DFT results

Task: estimate the PBE result for CrCoCuPb (F-43m) (remark: doubtful).
Answer: magnetic moment 0.7 μ_B/atom